Simulation summary

[RPBE on r²SCAN+rVV10 geometries] a shorted capacitor of polar (Pca21) HfO2 (001) between Ti-ended TiN(111) electrodes, 8 cation planes thick, rock-salt TiN strained to fit the film, abrupt single-domain model, polarization counted from cubic fluorite, with 1/2 O added for each outermost cation at its top interface (remark: not checked against measurements): Δ[(φn,top + φn,bottom)/2] between polarization states (up − down) = -0.16 eV, up-polarity energy with respect to down polarity = 0.11 J/m²
[r²SCAN] TaN (P-62m), ε-phase structure, in tension along [2-1-10], other stresses relaxed: lateral strain normal to both the tensile axis and [0001] at 1% elongation = -0.3 %, lateral strain normal to both the tensile axis and [0001] at 2.5% elongation = -0.8 %, lateral strain normal to both the tensile axis and [0001] at 5% elongation = -1.5 %, lateral strain normal to both the tensile axis and [0001] at 7.5% elongation = -2.3 %, lateral strain normal to both the tensile axis and [0001] at 10% elongation = -2.9 %, lateral strain normal to both the tensile axis and [0001] at 12.5% elongation = -3.6 %